Formula; System; Theory; Remark; Result
amorphous In-Zn oxide (In:Zn = 2:1); "O atom (bonded to 4 In; 2.94 Å from the defect) at an O vacancy holding two H (charge 0; as two H on metals; the missing O was bonded to 1 In and 2 Zn; nearest metals Zn at 2.0 Å, In at 2.1 Å, Zn at 2.3 Å, In at 3.4 Å and In at 3.4 Å)"; LAK on r2SCAN geometries; "such values missed their lab check; a learned potential made the glass"; C_Q(¹⁷O) 1.96 MHz
amorphous In-Ga oxide (In:Ga = 3:1); "O atom (neighbours In at 2.02 Å (which has 4 O), In at 2.12 Å (5 O), In at 2.13 Å (6 O); 3.0 Å from the defect) at an O vacancy holding one H (charge +1; as H on metal; the missing O was bonded to 3 In and 1 Ga; nearest metals In at 2.0 Å, In at 2.4 Å, Ga at 2.5 Å, In at 2.6 Å and In at 2.8 Å)"; HSE06 on r2SCAN geometries; "such values missed their lab check; a learned potential made the glass; includes a lasting rearrangement of the glass"; "C_Q(¹⁷O) 3.29 MHz; η (EFG) 0.62"
amorphous InGaZnO_x (In/Ga/Zn molar ratio 2/3/1); "O atom (bonded to 1 In and 2 Ga; 3.29 Å from the defect) at an O vacancy holding one H (charge -1; as H on metal; the missing O was bonded to 2 In and 2 Ga; nearest metals Ga at 1.8 Å, In at 2.4 Å, Ga at 2.5 Å, In at 3.1 Å and In at 3.3 Å)"; r²SCAN; "such values missed their lab check; a learned potential made the glass; it may ionize in a larger cell; metals trap two of the electrons, and in HSE06 such forms are almost never as stable as charge +1"; "C_Q(¹⁷O) 5.53 MHz; η (EFG) 0.77"
amorphous InGaZnO_x (In/Ga/Zn molar ratio 2/1/3); O atom (bonded to 2 In and 2 Zn at 2.00 to 2.18 Å), defect-free, melt-quenched sample 6; r²SCAN; "such values missed their lab check; a learned potential made the glass"; "C_Q(¹⁷O) 1.76 MHz; η (EFG) 0.35"
amorphous InGaZnO_x (In/Ga/Zn molar ratio 1/4/1); "O atom (bonded to 3 Ga; 3.65 Å from the defect) at an O vacancy holding two H (charge +2; as one H on metal and a hydroxyl; the missing O was bonded to 1 In, 1 Ga and 1 Zn; nearest metals Ga at 2.1 Å, Zn at 2.2 Å, In at 2.7 Å, Ga at 2.8 Å and Zn at 3.1 Å)"; LAK on r2SCAN geometries; "such values missed their lab check; a learned potential made the glass"; C_Q(¹⁷O) 4.37 MHz
amorphous InZnO_x (In/Zn = 1/5); "O atom (neighbours Zn at 1.91 Å (which has 4 O), Zn at 1.96 Å (4 O), Zn at 2.02 Å (4 O), Zn at 2.02 Å (3 O); 2.6 Å from the defect) at an O vacancy holding one H (charge -1; as H on metal; the missing O was bonded to 4 Zn; nearest metals Zn at 1.7 Å, Zn at 1.8 Å, Zn at 1.9 Å, Zn at 2.1 Å and Zn at 3.2 Å)"; LAK on r2SCAN geometries; "such values missed their lab check; a learned potential made the glass; it may ionize in a larger cell; metals trap two of the electrons, and in HSE06 such forms are almost never as stable as charge +1; the sign means little, as η is near 1"; "C_Q(¹⁷O) -2.38 MHz; η (EFG) 0.98"
amorphous GaZnO_x (Ga/Zn = 5/1); "O atom (bonded to 2 Ga and 1 Zn; 3.63 Å from the defect) at interstitial H (charge -1; as a hydroxyl; nearest metals Ga at 2.5 Å, Ga at 2.8 Å, Ga at 2.8 Å, Ga at 2.8 Å and Zn at 3.2 Å)"; HSE06 on r2SCAN geometries; "such values missed their lab check; a learned potential made the glass; metals trap two of the electrons"; C_Q(¹⁷O) 5.98 MHz
amorphous In-Zn oxide (In:Zn = 5:1); "O atom (bonded to 4 In; 3.52 Å from the defect) at an O vacancy holding one H (charge +1; as H on metal; the missing O was bonded to 3 In; nearest metals In at 2.1 Å, In at 2.3 Å, In at 2.4 Å, Zn at 3.1 Å and In at 3.8 Å)"; r²SCAN; "such values missed their lab check; a learned potential made the glass"; "C_Q(¹⁷O) 3.03 MHz; η (EFG) 0.82"
amorphous InGaO_x (In/Ga = 1/2); O atom (bonded to 3 Ga at 1.81 to 1.97 Å) (the higher in coupling of 2 such), defect-free, melt-quenched sample 4; HSE06 on r2SCAN geometries; "such values missed their lab check; a learned potential made the glass"; C_Q(¹⁷O) 5.51 MHz
amorphous Ga-Zn oxide (Ga:Zn = 1:2); O atom (bonded to 2 Ga and 2 Zn at 1.90 to 2.05 Å), defect-free, quenched sample 6; r²SCAN; "such values missed their lab check; a learned potential made the glass"; "C_Q(¹⁷O) 2.70 MHz; η (EFG) 0.65"
amorphous Ga2O3; "O atom (bonded to 3 Ga; 3.95 Å from the defect) (the higher in coupling of 2 such) at interstitial H (charge +1; as a hydroxyl; nearest metals Ga at 2.4 Å, Ga at 2.5 Å, Ga at 2.7 Å, Ga at 3.0 Å and Ga at 3.5 Å)"; r²SCAN; "such values missed their lab check; a learned potential made the glass; includes a lasting rearrangement of the glass"; "C_Q(¹⁷O) 5.35 MHz; η (EFG) 0.45"
amorphous InGaZnO_x (In/Ga/Zn molar ratio 1/3/6); "O atom (bonded to 4 Zn; 2.45 Å from the defect) at interstitial H (charge -1; as a hydroxyl; nearest metals Zn at 2.4 Å, Zn at 2.4 Å, Ga at 2.6 Å, In at 2.7 Å and Ga at 3.0 Å)"; HSE06 on r2SCAN geometries; "such values missed their lab check; a learned potential made the glass; metals trap two of the electrons, and in HSE06 such forms are almost never as stable as charge +1; includes a lasting rearrangement of the glass; the sign means little, as η is near 1"; C_Q(¹⁷O) -3.39 MHz